First-principles data

diamond cubic elemental silicon (space group Fd-3m, #227), Au at a substitutional site paired with N at a substitutional site, charge 0, spin 1, about C3v symmetry, nucleus: Si with 4 Si at 2.35 to 2.36 Å, 7.7 Å from the atom with the most spin, mean of 6 alike; DD-PBE0 on HSE06 geometries (remark: the ground state is unsure); spin-up minus spin-down electron count in the atom's Voronoi cell 0.016 electrons
4H-carborundum, Fe on the Si site, 4H polytype, charge -2, spin 2, on the hexagonal site of Si, about Cs symmetry, nucleus: Fe with 4 C at 2.04 to 2.05 Å, part of the defect and with the most spin; DD-PBE0 on HSE06 geometries (remark: sensitive to the k-mesh); spin-up minus spin-down electron count in the atom's Voronoi cell 3.362 electrons
monoclinic HfO2 (space group P21/c), interstitial Fe, charge -1, spin 1/2, about C1 symmetry, nucleus: Hf with 7 O at 2.05 to 2.30 Å and 1 Fe at 2.62 Å, 2.62 Å from the atom with the most spin; HSE; spin-up minus spin-down electron count in the atom's Voronoi cell -0.087 electrons; spin-up minus spin-down s occupation in the atom's PAW sphere -0.001 electrons; Np↑ − Np↓ in the atom's PAW sphere -0.002 electrons; d-orbital spin population in the atom's PAW sphere -0.077 electrons
β-trisilicon tetranitride, Al on the Si site paired with C on the N site, charge +1, spin 1/2, on the N site with 3 Si at a mean 1.73 Å, about C1 symmetry, nucleus: Si with 3 N at 1.71 to 1.73 Å and 1 C at 1.93 Å, 1.93 Å from the atom with the most spin, the higher in isotropic coupling's size of 2 such; HSE; spin-up minus spin-down electron count in the atom's Voronoi cell 0.002 electrons; spin-up minus spin-down s occupation in the atom's PAW sphere -0.002 electrons; Np↑ − Np↓ in the atom's PAW sphere -0.003 electrons; d-orbital spin population in the atom's PAW sphere 0.004 electrons